DFT results

compound & system & method & remark & result \\
\hline
sinoite (Si₂ON₂) & point defect Ca(Si) & HSE06 & a charge may not be stable; the host's gap may be too narrow & acceptor ionization energy (0/−) 1.50 eV; E_CBM - E(0/−) 5.10 eV \\
the aqueous cleavage of the Ge-O bond of Ge(OH)3-OGe(OH)3 (a cluster model of GeO2) by water & 3 further explicit waters, in pure water, associative path & PBE0-D3(BJ)/SMD//B3LYP-D4 & this method missed its lab check; in ωB97M-V/SMD it lies below a neighboring minimum, so is no barrier from that side & ΔG of TS1 for Ge-O bond formation at 25 °C with respect to the separate reactants 29.0 kJ mol⁻¹; ΔG of TS2 vs. separated reactants (H transfer, 25 °C) 39.6 kJ mol⁻¹; Gibbs energy ΔG of transition state 3 (hydrogen transfer step) with respect to infinitely separated reactants at 25 °C 38.2 kJ mol⁻¹ \\
O vacancy occupied by two H in amorphous In₂O₃ & Fermi level at the conduction band minimum, against ½O2 and ½H2 & DD-PBE0 & a learned potential made the glass; not checked against measurements & σ of the defect formation energy E^f over all sampled sites for q = +2 0.33 eV; σ of the defect formation energy E^f over all sampled sites for q = 0 0.54 eV \\
amorphous TiO₂ with 4.1×10¹⁴ OH/cm² & reaction BuPO3H2 → O2P(OH)Bu* + H* (by O-H scission; BuPO3H2 = butylphosphonic acid), 1.46 nm² cell, gas at 10 Pa & transition-state theory on rev-vdW-DF2//r2SCAN+rVV10 & this method missed its lab check on sticking probabilities; one patch of a glass that a learned potential made; the product can fall back, so it assumes a further step that takes 1 s & log10 of the site-normalized net reaction rate in s⁻¹ at 150 °C, with competing channels neglected 1.0; log10 of the site-normalized net reaction rate in s⁻¹ at 250 °C, with competing channels neglected 0.9; log10 of the site-normalized net reaction rate in s⁻¹ at 350 °C, with competing channels neglected -0.9; log10 of the site-normalized net reaction rate in s⁻¹ at 450 °C, with competing channels neglected -3.0 \\
underdense amorphous InGaZnO₄ of density 5.53 g/cm³ & O atom (bonded to 2 In, 1 Ga and 1 Zn at 1.89 to 2.26 Å), defect-free, quenched sample 8 & LAK on r2SCAN geometries & such values missed their lab check; a learned potential made the glass; the sign means little, as η is near 1 & ¹⁷O QCC (C_Q) 2.79 MHz \\
β-Si3N4(0001) with 6.0 NH2 and 6.0 NH per nm² & band of the symmetric C-H stretch of CH3 bonded to O (3 modes per cell) at the reacting site after the step N-H* + Hf(OMe)4 → N-Hf(OMe)3* + MeOH, 1.5 nm² cell & rev-vdW-DF2 & the product may have lower forms & avg. bond length (stretching bonds) 1.110 Å \\
Σ11 (332)[1-10] symmetric tilt grain boundary in bcc Mo & - & r2SCAN + Landauer transport & this method missed its lab check; may not be converged & specific resistance (resistance × area) 0.916 fΩ m²; average reflection probability R 52.4 %; Landauer–Büttiker conductance per unit area 0.5724 ×10¹⁵ S/m² \\
gaseous GaH(AsH3) & name: (arsine)hydridogallium & ωB97M-V//ωB97X-D3(BJ) & - & Ga 4p weight in the hole orbital created by vertical ionization 36 %; H 1s weight in the hole orbital created by vertical ionization 31 %; Ga 4s weight in the hole orbital created by vertical ionization 28 %; fraction of the orbital vacated by vertical ionization not spanned by the occupied free-atom shells 4 %; r_rms (ionized orbital, vertical ionization) 1.8 Å \\
gaseous Ru(acac)2 & name: bis(acetylacetonato)ruthenium & r2SCAN-D4//ωB97X-D3(BJ) & not checked against measurements; an electronic state is unsure & first adiabatic ionization energy 6.14 eV \\
(0001)-oriented wurtzite-phase ZnO, surface-hydroxylated to 5.6 bridging OH groups/nm² & surface O atom (bonded to 3 Zn, and to Ga of the adsorbate; level with the adsorbate-free surface's top heavy atom) beside the adsorbed product of the step O-H* + GaMe3 → O-GaMe2* + CH4, coverage 0.92 per nm² & r2SCAN+rVV10 & the slab has an unscreened polarization field; the product may have lower forms & distance from O to its nearest bonded Zn neighbour 2.03 Å; d_max(O–Zn) 2.23 Å; O(surface)-Ga(adsorbate) bond distance 1.89 Å \\
InGaZnO₄ (space group R3m) doped with 1.4×10²¹ cm⁻³ Ti on 11.1% of the Zn sites & crystal with Ga and Zn in separate layers, periodic array of neutral dopants, at the undoped r2SCAN lattice, no spin-orbit coupling & LAK on r2SCAN geometries & not checked against measurements & mean energy of the minority-spin Ti d level in the conduction band (above the valence band edge) 4.92 eV; bottom of the minority-spin Ti d level in the conduction band (above the valence band edge) 4.68 eV; top of the minority-spin Ti d level in the conduction band (above the valence band edge) 5.08 eV; occupancy of the minority-spin Ti d level in the conduction band 0.0 %; share on Ti of the minority-spin Ti d level in the conduction band 76 % \\
In-Ga-Zn oxide (amorphous, 5:1:6 metal atomic ratio) & random O atom, defect-free & r2SCAN with half a core hole & such values missed their lab check; a learned potential made the glass & photon energy at which the O K-edge cross-section first reaches 0.25 Mb, averaged over the 5 sites bonded to 1 In and 3 Zn (1 eV broadening, calibrated to the measured ZnO peak) 531.75 eV; centre of gravity of the oxygen K-edge absorption spectrum over 528–548 eV, with 1 eV broadening and calibration to the measured peak of ZnO, averaged across 32 sites 538.59 eV; min E_centroid across 32 sites for O K-edge XAS (528–548 eV, 1 eV broadening, calibrated on the measured ZnO peak) 537.99 eV; O K-edge XANES centroid energy (max. of 32 sites, range 528–548 eV, broadening 1 eV, calibrated to the expt. ZnO peak) 539.10 eV; 1-standard-deviation spread in the center of gravity of the O K-edge absorption spectrum over 32 sites 0.27 eV; mean O K-edge absorption centroid energy of the 5 O atoms bonded to 2 In and 2 Zn (window 528–548 eV, broadening 1 eV, energy scale calibrated to the measured peak of ZnO) 538.49 eV \\
clean (111) surface of copper in comparison with amorphous Ta₂O₅ bearing 4.7 OH per square nanometer & initial uptake of HfI4 with no inhibitor, precursor at 10 Pa & transition-state theory on rev-vdW-DF2//r2SCAN+rVV10 (no better than guessing on published processes) & this method missed its lab check on sticking probabilities; first steps on ideal surfaces, not a film's selectivity; one patch of a glass that a learned potential made; the slab has a lower form; this approach missed its lab check on selectivity; uptake on Cu(111) may be too high; uptake on Ta2O5 may be too high & orders of magnitude by which uptake on Cu(111) is faster than on Ta₂O₅ at 150 °C 0.0; orders of magnitude by which uptake on Cu(111) is faster than on Ta₂O₅ at 250 °C 0.0; orders of magnitude by which uptake on Cu(111) is faster than on Ta₂O₅ at 350 °C -0.9 \\
Fe monomer on the bare TiN(111) surface with Ti termination & - & rev-vdW-DF2 & functionals disagree on its spin & nearest-neighbour distance to Ti at the preferred adsorption site 2.40 Å; height above the topmost atom of the clean surface at the most stable adsorption site 1.76 Å; net Bader charge at the lowest-energy adsorption site -0.78 e; adatom local spin magnetic moment, magnitude, by Hirshfeld analysis at the energetically most favorable site 1.74 μB \\
free-standing HfO₂ slab (parent phase: polar orthorhombic Pca21, orientation: (001), cation layers: 8) & polar axis c, bare, faces named by its polarization as cut & HSE06 on r2SCAN+rVV10 geometries & not checked against measurements; the film left that phase as it relaxed, and what it became depends on the search; the k-mesh can miss a band edge & ionization energy at the positive polar face 8.13 eV; ionization energy (IE) at the face with negative polarization charge 8.13 eV; electron affinity χ of the positively poled surface 2.83 eV; E_vac − E_CBM at the negative polar face 2.83 eV; calculated bandgap (counting any surface states) 5.3 eV \\
the third transition state in the aqueous cleavage of the Ta-O bond of TaO(OH)2-OTaO(OH)2 (a cluster model of Ta2O5) by HF2⁻ & 3 further explicit waters, etchant at 1 mol/L, a path on which the metal first binds the new group; at this point: 2 H transfers & ωB97M-V/SMD//B3LYP-D4 & - & Wiberg bond index of the Ta–O bond to the leaving group 0.78; IAO partial charge of the central Ta 2.05 e; IAO atomic charge on the departing O atom -0.85 e \\